Simulation summary

When tetragonal LaTiSb₂ in P4/nmm, no. 129 is calculated with DFT-r2SCAN, the Neel temperature is 165 K, the mean field temperature is 312 K, the Curie Weiss temperature is 304 K and the magnon bandwidth is 322 meV.
We ran r²SCAN+rVV10 on hexagonal Cs₆InS₄ in P6₃mc, no. 186 and found that its electrons per atom (filled shells, Cs 5p) is 5.9, its band centre from the valence band top (filled shells, Cs 5p) is -10.79 eV, its electrons per atom (filled shells, In 5s) is 1.0, its band centre from the valence band top (filled shells, In 5s) is -8.08 eV, its electrons per atom (filled shells, In 5p) is 1.7 and its electrons per atom (filled shells, S 3p) is 5.2.